Compound; Case; Method; Smallest angle between two Ru–C bonds at the same Ru atom [°]; ∠(C–Ru–C)_max [°]
gaseous RuBr2(CO)3; name: dibromotricarbonylruthenium; ωB97X-D3(BJ); 91; 98